DFT-PBEsol run on MnInAlO4 (Imma) (remark: not the ground state) finished: lattice constant a = 5.902 Å, lattice constant b = 6.237 Å, lattice constant c = 8.661 Å